Computed values

PET-OMAD-S (machine-learned potential) predicts that GeLiP (space group R3m, #160) (remark: without LO-TO splitting) has a highest Γ-point phonon frequency of 502 1/cm.
PBEsol predicts that TiNi2Cu intermetallic (space group I-4m2, #119) has a lowest Γ-point phonon frequency excluding acoustic modes (imaginary reported as negative) of 186.8 1/cm, a phonon-limited basal-plane resistivity at room temperature of 8.482 micro-ohm cm, a ρph(300 K) along c of 15.19 micro-ohm cm, a λep of 0.152 and an electron mean free path λ (300 K) of 14.43 nm.
N12 gives SrNiAu2 (space group R3m) (remark: without LO-TO splitting) a highest Γ-point phonon frequency of 187 1/cm.
PBEsol gives hexagonal CdSe (biaxially strained by -2% in the (10-10) plane) (remark: without LO-TO splitting) a highest Γ-point phonon frequency of 191 1/cm.
r2SCAN+D3(BJ)-ATM predicts that AsLi2NbO6 (space group R-3, #148) has a volume per atom of 9.5 Å3/atom.
r2SCAN+rVV10 gives SnSe (space group P3m1) (on the lattice of GeSe) a D(E) averaged from about 0.2 eV below to about 0.2 eV above EF of 0.112 states/eV per atom.
PBEsol+D3(BJ)+SOC predicts that AgGa intermetallic (space group P-6m2, #187) has a calculated electronic band gap of 0.00 eV.
rVV10 predicts that hafnium zirconium platinum sulfide (HfZrPtS6) (space group Cm, #8) has an average electron effective mass of 1.71 m_e.
r2SCAN predicts that InGa2AlP4 (space group R3m) (remark: without LO-TO splitting) has a highest Γ-point phonon frequency of 452 1/cm.
r2SCAN predicts that I3PZn3 (space group Pm, #6) has an average electron effective mass of 0.20 m_e.
optB88-vdW predicts that CN3Ti3V (space group P4mm, #99) has a calculated electronic band gap of 0.00 eV.
r2SCAN predicts that Cu3SbTe4 (space group P-43m) has a volume per atom of 27.9 Å3/atom.
HSE06 predicts that B5N2P2As (space group Imm2) has a calculated smallest direct gap of 1.668 eV.
r2SCAN predicts that Cu2AuIn intermetallic (space group P4/mmm, #123) has a resistivity–mean free path product in the basal plane of 8.404 10⁻¹⁶ Ω m² and a product of resistivity and electron mean free path along the c direction of 8.483 10⁻¹⁶ Ω m².
PBEsol predicts that K2CaIBr3 (space group Cm) has a polycrystalline shear wave velocity of 1.616 km s⁻¹ and a Debye temperature from elastic constants of 165.2 K.
HSE06 predicts that titanite-type CaGe2O5 (space group C2/c, #15) (ε = -3% along [010], all other strain components zero) has a calculated electronic band gap of 4.97 eV.
DD-RSH-CAM gives orthorhombic O4SnW (biaxially strained by +1.5% in the (100) plane) (remark: doubtful: the cell may not be fully relaxed) a calculated electronic band gap of 2.85 eV. In experiments on unstrained O4SnW (α, orthorhombic, Pnna), the band gap is 1.7 eV.
rVV10 gives As2F2O6Zr (space group P-3m1, #164) (lattice parameters set to ZrP2O6F2 values) a calculated smallest direct gap of 3.689 eV.
r2SCAN predicts that HgZn3Se2Te2 (space group P3m1) (-1.5% uniaxial strain along [11-20]) (remark: without LO-TO splitting) has a highest Γ-point phonon frequency of 216 1/cm.
r2SCAN gives Pt2CuZn intermetallic (space group I4/mmm, #139) a room-temperature resistivity of 3.8 micro-ohm cm.
MGGAC predicts that As3Ge2HgMgP (space group P1, #1) has a calculated smallest direct gap of 1.425 eV.
r2SCAN predicts that scandium indium gallium nitride (Sc2InGaN4) (space group C2/m, #12) has a formation energy of -1.09 eV atom⁻¹.
r2SCAN predicts that AuCu intermetallic (space group Pm-3m, #221) has a D(E) averaged from about 0.2 eV below to about 0.2 eV above EF of 0.274 states/eV per atom, a ⟨vF⟩ of 13.03 10⁵ m/s, a polarization-averaged intraband plasma energy of 9.022 eV and a bulk resistivity × MFP, directional mean of 7.713 10⁻¹⁶ Ω m².
WC gives Pb5S3Se2 (space group R-3m) a volume per atom of 27.2 Å3/atom.
PBEsol+D3(BJ) gives BeSiAs2 (space group Pna21) a direction-averaged hole mass mh (harmonic mean) of 0.278 m_e.
r2SCAN gives Ta2VFe3 intermetallic (space group R-3m, #166) (remark: doubtful) a formation energy of -0.11 eV atom⁻¹.
PBEsol predicts that Al2In2P3Sb (space group Amm2, #38) has a polycrystalline P-wave velocity of 5.150 km s⁻¹, a polycrystalline shear wave velocity of 2.811 km s⁻¹ and a Debye temperature from elastic constants of 320.0 K.
M06-SX gives Hf2S2Se4Zr (space group P3m1, #156) (lattice parameters set to ZrPt2S2Se4 values) a calculated electronic band gap of 0.81 eV.
PBEsol gives GeSi7 (space group I-42m, #121) an elastic stiffness coefficient c33 of 151.8 GPa, an elastic stiffness coefficient c44 of 72.98 GPa, a Hill-averaged Poisson ratio of 0.227, a Vickers hardness (empirical model) of 9.155 GPa, a polycrystalline P-wave velocity of 7.904 km s⁻¹ and a polycrystalline shear wave velocity of 4.699 km s⁻¹.
PBEsol predicts that C2GeSi5 (space group Pmm2, #25) has a volume per atom of 14.7 Å3/atom.
LDA predicts that Al2Cu2IrNiTi2 (space group P-4m2, #115) (remark: doubtful: it includes the strain energy of another functional's geometry) has a formation energy of -0.57 eV atom⁻¹.
LDA gives zirconium hafnium niobium selenide (Zr2HfNbSe8) (space group C2/m, #12) (biaxially strained by -1% in the (100) plane) a calculated electronic band gap of 0.00 eV.